NH2/OH/NH-terminated a-Si2N2O (1.7, 3.4 and 3.4 groups/nm², respectively), etch step (*O)SiF3 + HF(g) + HF(g) → *OH + HF(g) + SiF4(g) (HF breaking the last Si-O back bond, with a second HF as the proton's relay; once the site has reacted with 2 HF; the site also has a dative bond to *NH2), at the Si initially bonded to F at 1.64, 1.64 and 1.67 Å, N at 1.75 Å and O at 1.77 Å, breaking its 1.77 Å bond, 1.18 nm² cell by r2SCAN+rVV10 (remark: this method missed its lab check on barriers; a higher saddle may lie on the way; its edge-sharing tetrahedra may be unusually reactive; one patch of a glass that a learned potential made; one site of one small amorphous model; the reference surface relaxed to a lower form; the relay never takes the proton; the surface is metastable, as it has a lower form) => transition-state energy minus the sum of the isolated reactant energies 0.32 eV
hydroxylated α-Al2O3(0001) with 15.3 bridging OH/nm², reaction O-H* + Cu(acac)2 → O-Cu(acac)* + Hacac (first ligand exchange), slab model with a 1.37 nm² lateral cell by r2SCAN+rVV10 => product-state bond length of the newly formed Cu–O bond 1.87 angstrom
amorphous In-Zn-O with In:Zn = 1:2, Zn atom (neighbours O at 1.97, 1.98, 1.98 and 2.01 Å; nearest metal Zn at 2.90 Å; 3.42 Å from the defect) at interstitial H (charge +1; as a hydroxyl; nearest metals Zn at 2.3 Å, In at 2.5 Å, In at 2.6 Å, In at 2.8 Å and In at 2.9 Å) by r2SCAN meta-GGA (remark: such values missed their lab check; a learned potential made the glass) => ⁶⁷Zn quadrupolar coupling constant C_Q 8.5 MHz, η_Q 0.69
amorphous HfO2 with 6.7 OH per nm², etch step *Hf + *OH + HF(g) + HF(g) → *Hf-F + HF(g) + H2O(g) (HF turning OH into H2O, with a second HF as the proton's relay), 1.19 nm² cell by r2SCAN+rVV10 (remark: not checked against measurements; no saddle was found; one patch of a glass that a learned potential made; the barrier from the intact adsorbed state is unknown) => energy barrier from the start of the reaction path 0.00 eV
O2 adsorbed on the Rh(111) surface precovered with 9.9 × 10^14 CO/cm², slab area 1.01 × 10⁻¹⁴ cm² per cell by RPBE//rev-vdW-DF2 (remark: the same calculation in rev-vdW-DF2 missed its lab check on clean surfaces; an adsorbed state may be short-lived) => adsorption energy penalty vs. the clean surface (positive = weaker binding) 1.02 eV
one Cl atom replacing one O atom in amorphous In-Ga-Zn oxide (In:Ga:Zn atomic ratio 2:3:1), oxygen position formerly bound to two gallium atoms at 1.88 and 2.02 Å, zinc at 2.12 Å and indium at 2.22 Å by HSE06 hybrid DFT (remark: a learned potential made the glass; not checked against measurements; one site in one model; includes a lasting rearrangement of the glass) => reaction energy for filling the oxygen vacancy with ½Cl2 (charge state 0 → +1, Fermi level at the CBM, negative if favorable) -1.87 eV, reaction energy for filling the oxygen vacancy with ½Cl2 (charge state +2 → +1, Fermi level at the CBM, negative if favorable) -1.42 eV
amorphous In-Zn-O with In:Zn = 1:1, In atom (with a share of the trapped electrons; neighbours O at 2.10, 2.17, 2.24, 2.37 and 2.49 Å; nearest metal In at 3.07 Å; 1.82 Å from the defect) at an O vacancy with one H 2.2 Å away (charge -1; as H on metal; the missing O was bonded to 2 In and 1 Zn; the metals nearest to the vacant site are In at 1.6 Å, In at 1.8 Å, Zn at 2.3 Å, In at 3.2 Å and In at 3.3 Å) by r2SCAN meta-GGA (remark: a learned potential made the glass; the structure isn't a minimum in HSE06; it may ionize in a larger cell; metals trap two of the electrons, and in HSE06 such forms are almost never as stable as charge +1) => sphere-projected s population difference for the same atom (defective minus defect-free) 0.06
Cl atom transfer from adsorbed MoCl4 to the Si-terminated Mo5Si3(110) surface, leaving MoCl3* by rev-vdW-DF2 (remark: the path may not begin at the reactant's pose; it probably has a faster way to split) => Mo-Cl bond length in the transition state (breaking bond) 2.82 angstrom, ν‡ (magnitude of the imaginary frequency, fixed slab) 74 cm⁻¹, net Bader charge on the adsorbate in the activated complex -1.39 e, E_ZPE(TS) − E_ZPE(IS) -0.01 eV
H interstitial in amorphous Ga-Sn-O (Ga:Sn = 1:1) by DD-PBE0 (remark: a learned potential made the glass; not checked against measurements) => std. dev. among sites of the +1/-1 transition energy level (only hydride sites kept for q = -1) 0.23 eV
amorphous In-Zn oxide (In:Zn = 1:5), Zn atom (bonded to 5 O; 3.28 Å from the defect) at an O vacancy with one H 2.3 Å away (charge -1; as H on metal; the missing O was bonded to 1 In and 4 Zn; the metals nearest to the vacant site are Zn at 1.5 Å, Zn at 1.7 Å, Zn at 2.0 Å, Zn at 2.4 Å and In at 2.4 Å) by r2SCAN meta-GGA (remark: such values missed their lab check; a learned potential made the glass; it may ionize in a larger cell; metals trap two of the electrons, and in HSE06 such forms are almost never as stable as charge +1) => ⁶⁷Zn quadrupolar coupling constant C_Q 17.1 MHz, η_Q 0.56
the gas-phase dissociative electron attachment e⁻ + Zr(NHMe)(NMe2)3 → Zr(NMe2)3 + NHMe⁻ by PBE0-D3(BJ)//ωB97X-D3(BJ) (remark: not checked against measurements) => minimum energy thermochemically required for the reaction at 0 K 3.57 eV
Si–Cl bond rupture by F⁻(aq) in the post-halogen-etch silicon model cluster Si(SiH3)3–Cl, 2 additional explicit water molecules, 1 M etchant, associative mechanism by r2SCAN-D4/SMD//B3LYP-D4 (remark: this method missed its lab check; no saddle was found, so a constrained structure stands in for it) => ΔG‡(TS2) with respect to the separated reactants for Si–Cl bond scission at 25 °C -31.2 kJ/mol
second intermediate for Si-N bond breaking in Si3N4 wet etching by aqueous H3PO4 (cluster model SiF3-N(SiH3)2), 2 further explicit waters, etchant at 1 mol/L, associative path; at this point: adduct by B3LYP-D4/C-PCM => Si–N_LG distance (LG: leaving group) 1.735 angstrom, new Si–O bond length 1.695 angstrom, new bond–leaving group bond angle 123 degrees
Ge dangling bond back-bonded to two Ge and one O near the Al2O3/Ge(001) interface, 0.9 Å into the Ge from interface 1, the upper (001) face of Ge against Al2O3, total charge 0, reaction: Ge• + HF → Ge-F + H by HSE06 hybrid DFT (remark: one path at one site in one model; the released atom ends up bonded, not free; the products have a lower arrangement; not checked against measurements) => barrier height for the reverse reaction 1.09 eV
Zn/Sn co-doped rocksalt GaN with 16.7% Zn and 16.7% Sn on the cation sites, zero stress, one Ga32Zn8Sn8N48 special quasirandom structure (SQS) by r2SCAN meta-GGA (remark: the same calculation in HSE06 missed its lab check) => calculated band-gap energy (counting any defect levels) 1.00 eV
amorphous In-Ga-Zn oxide (In:Ga:Zn = 5:1:6), Zn atom (neighbours O at 1.90, 1.94 and 1.99 Å; H at 1.81 Å; nearest metal Zn at 2.88 Å; 1.74 Å from the defect) at an O vacancy holding one H (charge +1; as H on metal; the missing O was bonded to 2 In and 2 Zn; nearest metals Zn at 1.7 Å, In at 2.0 Å, In at 2.6 Å, Zn at 2.8 Å and Zn at 3.0 Å) by r2SCAN meta-GGA (remark: such values missed their lab check; a learned potential made the glass) => ⁶⁷Zn quadrupolar coupling constant C_Q 25.6 MHz, η_Q 0.22
(101) surface of α-cristobalite SiO2 with 4.9 Q³ silanols/nm², band of the rock of CH3 bonded to Si (mixed with the antisymmetric Si-C stretch of CH3 bonded to Si; the 4th highest in wavenumber of 4 such; one mode per cell) at the reacting site after the step O-H* + SiMe3Cl → O-SiMe2Cl* + CH4, computational cell 1.6 nm² in area by rev-vdW-DF2 (remark: not checked against measurements; the product may have lower forms) => IR intensity per cell with the field normal to the surface 1.6 km/mol
Y solute at the (10-12)[1-210] symmetrical tilt grain boundary in hcp Ru, Ru substitutional site, 3.4 Å off the boundary plane, 1 solute/0.69 nm² by r2SCAN meta-GGA (remark: this method missed its lab check) => solute segregation energy, referenced to a substitutional site in bulk Ru (negative values favour segregation) -1.01 eV
m-ZrO2, vanadium incorporated on the Zr sublattice, charge -1, spin 1, about C1 symmetry, nucleus: Zr with 7 O at 2.08 to 2.27 Å, 3.42 Å from the atom with the most spin by PBEsol on HSE06 geometries => spin-up minus spin-down electron count in the atom's Voronoi cell 0.004 electrons
antipolar Pbca HfO2 (001) slab in vacuum (6 cation layers), a × b × c = 10.0 × 5.2 × 5.0 Å for indexing, unterminated, 1 Al_Hf and 1 H_i in a 52 Å² surface cell, dopants in the sub-surface cation layer by one-shot HSE06 on r2SCAN+rVV10 orbitals and geometries (remark: not checked against measurements; includes a lasting rearrangement of the host; includes a move of the H to the surface; the k-mesh can miss a band edge) => ionisation energy I for the face near the dopant sites 6.82 eV, ionization energy at the surface far from the dopants 7.84 eV, electron affinity of the surface near the dopants 1.59 eV, electron affinity χ on the far side of the film 2.61 eV, calculated band-gap energy (counting any surface states) 5.23 eV
initially bare amorphous InGaZnO4, then modified (O replaced by 2 F: 3.4 per nm²), recoil ejection of ZnF from the surface, kick along the outward normal to the group ZnF as a whole with ligands that it shared with its neighbours, which has 2 Zn-O, 2 Zn-F and 1 F-Ga bonds to the surface and whose Zn lies 1.20 Å below the highest atom, 1.16 nm² cell at 0 K, one trajectory after a recoil of 7.585 eV, the departing fragment being the kicked atoms with any ligands that hung on them, less any that have broken away by r2SCAN molecular dynamics (remark: may be off, as the trajectory didn't conserve energy well; a learned potential made the glass) => restoring force acting on the outgoing fragment, t = 150.21 fs -0.07 eV/Å, restoring force acting on the outgoing fragment, t = 192.12 fs -0.29 eV/Å
bare Ir(111), Co atom (bonded to 6 C, and to 3 Ir of the surface) of intact adsorbed CoCp2, coverage 0.98 per nm² by PBEsol ΔSCF on r2SCAN+rVV10 geometries (remark: its lab check passed, but had no case like this; partly dissociated, with a bond stretched by over 18%; may be in another magnetic state; its calibration, in a metal, may not carry over; less sure for a transition metal in a compound) => E_B(Co 2p3/2) (E_F = 0, calibrated to one experimental line) 778.30 eV
reaction of the F⁻ anion with Al(NH2)2(NH3)–NHAl(NH2)2(NH3) (model compound for AlN) that cleaves the Al–N linkage in water, 3 additional explicit H₂O, etchant at 1 mol L⁻¹, path starting with binding of the new group at the metal center by PBE0-D3(BJ)/SMD//B3LYP-D4 (remark: this method missed its lab check; includes the metal's uptake of water; the metal may hold too few waters; forms with a further bridge, which can be much lower, were left out) => Gibbs free energy change from the separated reactants to the product complex at 25 °C -112.4 kJ/mol
gas-phase oxidative addition NbHCp2 + CH3OH → NbH2(CH3O)Cp2 by r2SCAN-D4//ωB97X-D3(BJ) (remark: the same calculation in ωB97M-V missed its lab check on activation energies) => ΔH‡(298 K) relative to separated reactants on the singlet surface -0.6 kJ/mol